DFT results

Cleavage along a (111) plane doped with Al at Cu sites in Cu (No. 225) (Al coverage 2.01 atoms nm⁻² or 1 per 9 primitive 1×1 cells, no net cell charge, cleavage through a 2.06 Å interlayer gap) was studied in PBEsol on rescaled r2SCAN geometries (remark: the same calculation in r2SCAN missed its lab check), where its change in the relaxed work of separation per Al atom (its segregation energy from the crystal to the new surface, negative if it embrittles) equals -0.20 eV and its relative change in the relaxed work of separation (from the pure crystal's) equals -2.0 %.